Simulation summary

amorphous InGaZnO4, O atom (neighbours Zn at 2.05 Å (which has 5 O), In at 2.12 Å (5 O), In at 2.18 Å (5 O), In at 2.27 Å (5 O); 2.72 Å from the defect) at an O vacancy holding one H (charge +1; as H on metal; the missing O was bonded to 3 In and 1 Zn; nearest metals In at 2.1 Å, In at 2.3 Å, In at 2.4 Å, Zn at 2.4 Å and Zn at 3.0 Å); DFT-r2SCAN (remark: such values missed their lab check; a learned potential made the glass); quadrupole coupling C_Q of ¹⁷O: 1.44 MHz; field-gradient asymmetry η: 0.73